Computed values

According to DFT-r2SCAN, LaRu6Ge3Si (No. 187) has an elastic tensor component C11 of 314 GPa, an elastic tensor component C12 of 135 GPa, an elastic tensor component C13 of 159 GPa, an elastic tensor component C33 of 287 GPa and an elastic tensor component C44 of 111 GPa.